Simulation summary

Within M06-SX, LaNbSe4 in P2/c is found to have a theoretical VBM–CBM gap of 1.4 eV.